Simulation summary

When the recoil ejection of SiH from the surface of Si(111), with one H on each top Si atom (kick 25° from the outward normal at a random open azimuth to the group SiH as a whole, which has 3 Si-Si bonds to the surface and whose Si lies 1.50 Å below the highest atom, 1.15 nm² cell at 0 K, one trajectory after a recoil of 10.03 eV) is calculated with r2SCAN molecular dynamics, the Δz of SiH at 7.88 fs is 0.57 angstrom, the Δz of SiH at 15.02 fs is 1.03 angstrom, the Δz of SiH at 24.85 fs is 1.54 angstrom, the Δz of SiH at 37.5 fs is 2.04 angstrom, the Δz of SiH at 52.21 fs is 2.52 angstrom and the Δz of SiH at 71.81 fs is 3.03 angstrom. We ran r2SCAN molecular dynamics on the recoil ejection of SiH from the surface of Si0.5Ge0.5(100)-(2×1):H surface with one H bonded to each dimer atom (kick 25° from the outward normal at a random open azimuth to the group SiH as a whole, which has 3 Si-Ge bonds to the surface and whose Si lies 1.47 Å below the highest atom, 1.22 nm² cell at 0 K, one trajectory after a recoil of 8.095 eV) and found that its Δz of SiH at 8.74 fs is 0.56 angstrom, its Δz of SiH at 16.92 fs is 1.02 angstrom, its Δz of SiH at 29.1 fs is 1.53 angstrom, its Δz of SiH at 45.59 fs is 2.03 angstrom, its Δz of SiH at 68.07 fs is 2.51 angstrom and its Δz of SiH at 100.56 fs is 3.02 angstrom. When the recoil ejection of SiH from the surface of α-cristobalite SiO2(101) with 4.9 Si-H per nm² (kick along the outward normal to the group SiH as a whole, which has 3 Si-O bonds to the surface and whose Si lies 1.35 Å below the highest atom, 1.63 nm² cell at 0 K, one trajectory after a recoil of 23.13 eV) is calculated with r2SCAN molecular dynamics, the Δz of SiH at 55.09 fs is 3.51 angstrom, the Δz of SiH at 69.96 fs is 4.01 angstrom and the Δz of SiH at 86.58 fs is 4.51 angstrom.